According to r2SCAN+rVV10//rev-vdW-DF2, CH3CH(CH3)OH* → CH3CH(CH3)O* + H* on Cp-precovered Ir(111) (1.9 Cp/nm²) (simulation cell of 1.61 nm² in the surface plane) (remark: the same calculation in rev-vdW-DF2 missed its lab check on clean surfaces' barriers; the layer has a lower arrangement that the search missed) has an Ea from the adsorbed reactant of 0.64 eV. According to optB88-vdW//rev-vdW-DF2, the surface step HCOOH* → HCO* + OH* on Rh (111) precovered by 1.9 (EtCp) per nm² (simulation cell of 1.57 nm² in the surface plane) (remark: the same calculation in rev-vdW-DF2 missed its lab check on clean surfaces' barriers) has an Ea from the adsorbed reactant of 0.36 eV and a reverse Ea relative to isolated adsorbed products of 0.55 eV. At the r2SCAN+rVV10//rev-vdW-DF2 level, the reaction SiFCH3* → SiCH3* + F* on Si-terminated Mo5Si3(110) (remark: the same calculation in rev-vdW-DF2 missed its lab check) shows an Ea from the adsorbed reactant of 0.81 eV. At the r2SCAN+rVV10//rev-vdW-DF2 level, the dissociation of adsorbed SiH2Cl2 into adsorbed SiHCl2 and H on Ni/Si-terminated NiSi(111) with 6.9 preadsorbed Cl atoms per nm² (simulation cell of 1.16 nm² in the surface plane) (remark: the same calculation in rev-vdW-DF2 missed its lab check on clean surfaces' barriers) shows an Ea from the adsorbed reactant of 0.70 eV and an Ea,app (from the gas-phase reactant) of 0.32 eV. According to optB88-vdW//rev-vdW-DF2, the loss of one H atom from adsorbed HCOOH to the Mo(321) surface, leaving HCOO* and H*, at a CO precoverage of 9.0 per nm² (simulation cell of 1.11 nm² in the surface plane) (remark: the same calculation in rev-vdW-DF2 missed its lab check on clean surfaces' barriers; the surface itself rearranges; the layer has a lower arrangement that the search missed; the search may have missed a lower arrangement of the layer) has an Ea from the adsorbed reactant of 0.85 eV. According to optB88-vdW//rev-vdW-DF2, the reaction Al(iPr-amd)I* → Al(iPr-amd)* + I* on Al/Cu-terminated η2-CuAl(001) (axes b < c < a) (iPr-amd: N,N'-diisopropylacetamidinate) (remark: the same calculation in rev-vdW-DF2 missed its lab check; the top lies below the separated reactants or products) has an Ea from the adsorbed reactant of 0.46 eV. At the optB88-vdW//rev-vdW-DF2 level, the reaction SiH4* → SiH3* + H* on Si-terminated NbSi2(10-12) precovered with 3.9 N(CH3)2 per nm² (1.53 nm² cell) (remark: the same calculation in rev-vdW-DF2 missed its lab check on clean surfaces' barriers; the layer rearranges into a higher form than its reference, and a lower one may exist; it may split as it lands) shows an Ea from the adsorbed reactant of 0.00 eV. According to optB88-vdW//rev-vdW-DF2, the reaction Ni(CH2CHCH2)2* → Ni(CH2CHCH2)(CH2CHCH)* + H* on Ni-terminated δ-Ni2Si(100) (axes b < a < c) precovered with 5.7 Cl per nm² (1.05 nm² cell) (remark: the same calculation in rev-vdW-DF2 missed its lab check on clean surfaces' barriers) has an Ea from the adsorbed reactant of 1.12 eV and an Ea,app (from the gas-phase reactant) of -0.59 eV. At the rev-vdW-DF2 level, *CH2NH2 → *CHNH2 + *H on the Al/Ru-terminated RuAl(110) facet (remark: this method missed its lab check) shows an Ea from the adsorbed reactant of 0.30 eV. At the rev-vdW-DF2 level, the elementary step SiHCl3(ads) → SiCl3(ads) + H(ads) on CsCl-structured RuSi(110) terminated by both Ru and Si, at PF3 precoverage of 3.1 nm⁻² (simulation cell of 0.97 nm² in the surface plane) (remark: this method missed its lab check on clean surfaces' barriers) shows an Ea from the adsorbed reactant of 0.28 eV and an Ea,app (from the gas-phase reactant) of -0.15 eV. At the r2SCAN+rVV10//rev-vdW-DF2 level, the reaction SiH3CH3* → CH3* + SiH3* on Si-terminated CoSi2(111) precovered with 6.3 CH2CHCH2 per nm² (simulation cell of 1.12 nm² in the surface plane) (remark: the same calculation in rev-vdW-DF2 missed its lab check on clean surfaces' barriers; the surface itself rearranges; the barrier may be too high, as the path starts above the reactants' lowest state; a structure isn't fully relaxed; the layer rearranges into a higher form than its reference, and a lower one may exist; the search may have missed a lower arrangement of the layer; the barrier may be too low, as DFT didn't follow the whole path) shows an Ea from the adsorbed reactant of 3.45 eV. According to r2SCAN+rVV10//rev-vdW-DF2, the reaction Pt(CH3C(O)CHC(CH2)O)(acac)* → Pt(acac)* + CH3C(O)CHC(CH2)O* on Pt(111) (acac: acetylacetonate) (remark: the same calculation in rev-vdW-DF2 missed its lab check; DFT didn't follow the whole path; the saddle is mainly another motion than the bond's breaking) has an Ea from the adsorbed reactant of 1.15 eV. At the rev-vdW-DF2 level, the reaction AlH(N(CH3)2)* → Al(N(CH3)2)* + H* on Al/Cu-terminated θ-CuAl2(101) (remark: this method missed its lab check) shows an Ea from the adsorbed reactant of 0.63 eV. At the RPBE//rev-vdW-DF2 level, the elementary step Rh(CH2CHCH2)(CO)* → Rh(CO)* + CH2CHCH2* on RhAl(110) (Al/Rh termination) precovered with 4.9 AlCl per nm² (simulation cell of 1.01 nm² in the surface plane) (remark: an adsorbed state may be short-lived) shows an Ea from the adsorbed reactant of 0.39 eV. At the optB88-vdW//rev-vdW-DF2 level, the reaction Ru(C2H5)Cp(CO)2* → Ru(C2H5)(CO)2* + (Cp)* on Ru(10-15) precovered with 1.8 (Cp) per nm² (1.69 nm² cell) (remark: the same calculation in rev-vdW-DF2 missed its lab check on clean surfaces' barriers; the barrier may be far too high, as the path may not begin at the reactant's lowest pose; DFT didn't follow the whole path) shows an Ea from the adsorbed reactant of 1.45 eV and an Ea,app (from the gas-phase reactant) of -1.75 eV. At the rev-vdW-DF2 level, the reaction HfCp(NH)Cl2* → HfCpNCl2* + H* on Hf/N-terminated HfN(100) (remark: this method missed its lab check; the barrier may be too low, as DFT didn't follow the whole path) shows an Ea from the adsorbed reactant of 1.51 eV. According to RPBE//rev-vdW-DF2, the reaction Al(CH3)Br* → AlBr* + CH3* on Al-terminated D0₂₃-ZrAl3(110) has an Ea from the adsorbed reactant of 0.44 eV. According to r2SCAN+rVV10//rev-vdW-DF2, MoOCl4(ads) → MoCl4(ads) + O(ads) on Si-terminated tetragonal MoSi2(112), N(CH3)2-precovered at 3.2 nm⁻² (simulation cell of 1.24 nm² in the surface plane) (remark: the same calculation in rev-vdW-DF2 missed its lab check on clean surfaces' barriers; only an estimate, as no saddle converged) has an Ea from the adsorbed reactant of 0.31 eV and an Ea,app (from the gas-phase reactant) of -2.87 eV. At the RPBE//rev-vdW-DF2 level, cleavage of hydrogen from surface-bound CH3NH, with CH3N and H both staying adsorbed, on Ni2Al3(10-11) terminated by aluminum shows an Ea from the adsorbed reactant of 1.69 eV. According to r2SCAN+rVV10//rev-vdW-DF2, the reaction RhCl(CO)2* → Rh(CO)2* + Cl* on Si-terminated MnP-type RhSi(011) (axes b < a < c) precovered with 7.6 CH3 per nm² (simulation cell of 1.58 nm² in the surface plane) (remark: the same calculation in rev-vdW-DF2 missed its lab check on clean surfaces' barriers; the surface itself rearranges; the layer rearranges into a higher form than its reference, and a lower one may exist; the barrier may be too high, as the path starts above the reactants' lowest state; the search may have missed a lower arrangement of the layer) has an Ea from the adsorbed reactant of 0.58 eV. At the RPBE//rev-vdW-DF2 level, the decomposition of MoBr4* to MoBr3* + Br* over silicon-terminated Mo3Si(110) with preadsorbed chlorine (7.4 atoms/nm²) (simulation cell of 1.35 nm² in the surface plane) (remark: the layer rearranges into a higher form than its reference, and a lower one may exist; the reactant is unbound in this method, so this means little) shows an Ea from the adsorbed reactant of 0.21 eV. At the r2SCAN+rVV10//rev-vdW-DF2 level, the reaction Si3H8* → SiH3SiH2SiH2* + H* on Si-terminated IrSi(011) (axes b < a < c) precovered with 5.1 F per nm² (1.57 nm² cell) (remark: the same calculation in rev-vdW-DF2 missed its lab check on clean surfaces' barriers; an adsorbed state may be short-lived; it may split as it lands) shows an Ea from the adsorbed reactant of 0.13 eV. At the RPBE//rev-vdW-DF2 level, the reaction Ni(CH2CHCH2)(Cp)* → Ni(CH2CHCH2)* + (Cp)* on Al/Ni-terminated NiAl(110) precovered with 12.8 Al per nm² (0.94 nm² cell) (remark: the surface itself rearranges; the barrier may be far too high, as the path may not begin at the reactant's lowest pose; the saddle has no imaginary mode on a rigid slab; DFT didn't follow the whole path) shows an Ea from the adsorbed reactant of 0.90 eV and a reverse Ea relative to isolated adsorbed products of 2.55 eV. According to rev-vdW-DF2, *CH2N → *CH2 + *N on the Si/Ti-terminated Ti5Si3(0001) facet (remark: this method missed its lab check; the program warned about an electronic state) has an Ea from the adsorbed reactant of 0.98 eV. According to rev-vdW-DF2, the surface reaction CH3NCCH(a) → CH3N(a) + CHC(a) on (Sc,Si)-terminated ScSi(010) in the c < a < b axis convention (remark: this method missed its lab check) has an Ea from the adsorbed reactant of 1.40 eV. At the r2SCAN+rVV10//rev-vdW-DF2 level, the SiBrCl* → SiCl* + Br* step on ZrSi2(021) with Si termination and axes c < a < b (remark: the same calculation in rev-vdW-DF2 missed its lab check) shows an Ea from the adsorbed reactant of 0.36 eV.